Simulation summary

Calculations on ZnZr₄N₃ (space group P6₃/mmc, No. 194) with r2SCAN yield a mass density of 6.94 g/cm3, an energy relative to competing phases of 62 meV/atom, a cohesive energy of 6.33 eV/atom and a DOS at the Fermi level of 0.41 per eV per atom.